Simulation summary

Within r2SCAN+rVV10, the reaction In-O-H* + AlMe3 → In-O-AlMe2* + CH4 (next cycle's ligand exchange; following O-H* + InMe3 → O-InMe2* + CH4 and then O-InMe2* + H2O → O-InMe(OH)* + CH4 and then O-InMe(OH)* + H2O → O-In(OH)2* + CH4; the grafted In is bonded to one O and one OH of the surface) on α-cristobalite SiO₂(101) slab with 4.9 single Si–OH groups per square nanometer of surface (1.63 nm² cell) (remark: this method missed its lab check on barriers; the barrier counts from a state in which a bond has already changed; the starting surface has a lower form) is found to have an energy of the activated complex with the isolated reactants taken as zero of -1.28 eV and a reverse barrier from an intermediate of 1.44 eV.

Within HSE06-D3(BJ)//r2SCAN+rVV10, the reaction N-WF3(NH2)2* + NH3 → N-WF2(NH2)3* + HF (co-reactant's ligand exchange; following N-H* + WF6 → N-WF5* + HF and then N-WF5* + NH3 → N-WF4(NH2)* + HF and then N-WF4(NH2)* + NH3 → N-WF3(NH2)2* + HF; the grafted W is bonded to one N of the surface; one surface proton has also moved) on β-Si₃N₄(0001) terminated with 6.0 NH₂ and 6.0 NH groups per nm² (1.50 nm² cell) (remark: r2SCAN+rVV10 missed its lab check on barriers; a higher saddle may lie on the way) is found to have an energy of the activated complex with the isolated reactants taken as zero of 0.45 eV and a reverse barrier from an intermediate of 0.76 eV.